* Mo3Al2Si4 (C222): r2SCAN resistivity at 300 K 59.5 μΩ cm
* ordered HgSe$_{0.25}$S$_{0.75}$ (P3$_2$21), (10-10) slab: r²SCAN+rVV10 surface energy 0.33 J/m²
* WSb14O24 (P1): a calculation of effective masses (r²SCAN on HSE06's structure, without spin-orbit coupling) (remark: or more) hole mass in the heaviest direction 50 mₑ
* Zn$_4$SrO$_5$ (P3m1): r2SCAN formation energy -1.75 eV per atom
* InGd$_3$O$_6$ (R-3): HSE06, on the structure from r²SCAN electronic permittivity 3.75
* BiAcLi (P-6m2): r²SCAN+rVV10 density 8.26 g/cm³, energy above competing phases -46 meV/atom, cohesive energy 3.59 eV/atom, states at Fermi level 0.17 per eV per atom
* Rb$_2$GeTeO$_6$ (R3): r2SCAN density 5.01 g/cm³, energy above competing phases 24 meV/atom, cohesive energy 4.06 eV/atom
* SnPtSe (P2$_1$3): r2SCAN lattice thermal conductivity in its best direction at 300 K by the Boltzmann equation in r2SCAN 10.08 W/(m K)